Calculated properties

compound & system & theory & remark & result \\
\hline
Al-doped polar orthorhombic HfO$_{2}$ (Pca2₁) with Al on 18.8% of cation sites and charge-compensating vacancies on 4.69% of O sites & stress-free, Hf$_{26}$Al$_{6}$O$_{61}$ SQS supercell, one configuration & r²SCAN & the polar phase is strongly distorted; the cell is held, and may deform if free & mean strain-clamped static permittivity, electronic plus ionic 35.7; low-frequency dielectric constant along [100], the long axis, at constant strain 20.1; static dielectric constant along b at fixed strain 27.2; static dielectric constant along the polar c axis at fixed strain 59.7 \\
rutile TiO2 with 1 Y for Ti and 1 interstitial Li in 8 formula units & lowest arrangement found, stress-free, space group P1, the ideal rutile cell's axes a ≤ b, single domain at 0 K and fixed strain & r2SCAN+rVV10 with PBEsol's Born charges and ε∞ & this method missed its lab check; the cell is polar, so this may be a frozen ferroelectric's response; undoped rutile TiO2 comes out much too soft & average total (electronic + ionic) dielectric constant 55.2; a-axis static dielectric constant 39.6; static dielectric constant along b 49.1; static permittivity parallel to the c axis 76.9 \\
anatase TiO2 with 4 Al for Ti and 4 Sb for Ti in 8 formula units & lowest arrangement found, stress-free, space group P2/c, the ideal anatase cell's axes a ≤ b, single domain at 0 K and fixed strain & DFT-LDA & the same calculation in r2SCAN+rVV10 missed its lab check & average total (electronic + ionic) dielectric constant 8.93; a-axis static dielectric constant 9.22; static dielectric constant along b 9.22; static permittivity parallel to the c axis 8.35 \\
monoclinic P21/c ZrO$_{2}$ with 6.25% cation-site Ga doping and 1.56% of O sites vacant for charge compensation & -3% biaxial strain relative to the polar phase's (001) plane, lowest-energy orientation for this phase, one Zr$_{30}$Ga$_{2}$O$_{63}$ SQS cell & GGA-PBEsol & not checked against measurements & mean strain-clamped static permittivity, electronic plus ionic 19.5; clamped static out-of-plane κ for the long axis along the film normal and the 2-fold axis in the film plane 16.7; average high-frequency dielectric constant ε$_{∞}$ 5.28; lowest eigenvalue of the clamped static dielectric tensor 16.4; intermediate principal low-frequency dielectric constant at constant strain, ionic plus electronic 20.3; highest principal static relative permittivity at constant strain 21.9 \\
Hf-doped rutile TiO$_{2}$ (3 Hf replacing Ti in 8 formula units) & one quasi-random cell, stress-free, space group Imm2, the ideal rutile cell's axes a ≤ b, single domain at 0 K and fixed strain & DFT-LDA & the same calculation in r2SCAN+rVV10 missed its lab check; the cell is polar, so this may be a frozen ferroelectric's response; undoped rutile TiO2 comes out much too soft & average total (electronic + ionic) dielectric constant 64.7; a-axis static dielectric constant 58.6; static dielectric constant along b 58.6; static permittivity parallel to the c axis 77.0 \\
perovskite modification of SrHfO$_{3}$ & (001) film, -1% epitaxial strain, P21/m phase, pseudocubic a ≤ b, monodomain, at constant strain and T = 0 K & DFT-LDA & not checked against measurements & average total (electronic + ionic) dielectric constant 26.5; static dielectric constant perpendicular to the film 29.1; a-axis static dielectric constant 23.9; static dielectric constant along b 26.6; static permittivity parallel to the c axis 29.2 \\
Ca-doped polar orthorhombic Hf$_{0.5}$Zr$_{0.5}$O$_{2}$ (Pca2₁) with Ca on 6.25% of cation sites and charge-compensating vacancies on 3.12% of O sites & (111) layer biaxially strained by -2%, one Hf$_{15}$Zr$_{15}$Ca$_{2}$O$_{62}$ quasirandom cell, no configurational averaging & GGA-PBEsol & not checked against measurements & mean strain-clamped static permittivity, electronic plus ionic 23.9; out-of-plane static dielectric constant at fixed strain 25.8; average high-frequency dielectric constant ε$_{∞}$ 5.18; low-frequency dielectric constant along [100], the long axis, at constant strain 20.4; static dielectric constant along b at fixed strain 23.6; static dielectric constant along the polar c axis at fixed strain 27.6 \\
germanium-doped ZrO$_{2}$, monoclinic P21/c polymorph, 6.25% cation-site doping & 0% biaxial strain relative to the polar phase's (111) plane, lowest-energy orientation for this phase, one Zr$_{30}$Ge$_{2}$O$_{64}$ SQS cell & r2SCAN+rVV10 & not checked against measurements; the monoclinic phase is strongly distorted & mean strain-clamped static permittivity, electronic plus ionic 28.9; static permittivity normal to the film at fixed strain, with its long axis at about 55° to the film's normal, its twofold axis at about 55° to the film's normal and the normal within its acute angle 24.6; average high-frequency dielectric constant ε$_{∞}$ 4.85; lowest eigenvalue of the clamped static dielectric tensor 18.4; intermediate principal low-frequency dielectric constant at constant strain, ionic plus electronic 26.6; highest principal static relative permittivity at constant strain 41.6 \\
polar orthorhombic ZrO$_{2}$ (space group Pca2₁) & (001)-oriented film, +3% biaxial strain & r²SCAN & not checked against measurements & mean strain-clamped static permittivity, electronic plus ionic 30.4; out-of-plane static dielectric constant at fixed strain 31.6; average high-frequency dielectric constant ε$_{∞}$ 5.01; low-frequency dielectric constant along [100], the long axis, at constant strain 22.2; static dielectric constant along b at fixed strain 37.5; static dielectric constant along the polar c axis at fixed strain 31.6 \\
Zr-doped rutile TiO$_{2}$ (4 Zr replacing Ti in 8 formula units) & one quasi-random cell, stress-free, space group P1, the ideal rutile cell's axes a ≤ b, single domain at 0 K and fixed strain & GGA-PBEsol & the same calculation in r2SCAN+rVV10 missed its lab check; the cell is polar, so this may be a frozen ferroelectric's response; undoped rutile TiO2 comes out much too soft & average total (electronic + ionic) dielectric constant 136; a-axis static dielectric constant 134; static dielectric constant along b 124; static permittivity parallel to the c axis 150 \\
Lu-doped polar orthorhombic Hf$_{0.5}$Zr$_{0.5}$O$_{2}$ (Pca2₁) with Lu on 18.8% of cation sites and charge-compensating vacancies on 4.69% of O sites & stress-free, Hf$_{13}$Zr$_{13}$Lu$_{6}$O$_{61}$ SQS supercell, one configuration & GGA-PBEsol & the polar phase is strongly distorted & mean strain-clamped static permittivity, electronic plus ionic 25.4; low-frequency dielectric constant along [100], the long axis, at constant strain 22.2; static dielectric constant along b at fixed strain 25.8; static dielectric constant along the polar c axis at fixed strain 28.1 \\
perovskite SrTiO$_{3}$ with 2 substitutional Nb_Ti and 1 V_Sr in 4 formula units & lowest-energy configuration found, zero stress, space group C2, pseudocubic axes a ≤ b ≤ c, single-domain response at 0 K and constant strain & GGA-PBEsol & the same calculation in r2SCAN+rVV10 missed its lab check; a very soft mode makes the permittivity uncertain along one axis; the cell is polar, so this may be a frozen ferroelectric's response; omits the quantum motion that keeps real SrTiO3 non-polar & average total (electronic + ionic) dielectric constant 316; a-axis static dielectric constant 730; static dielectric constant along b 149; static permittivity parallel to the c axis 70.6 \\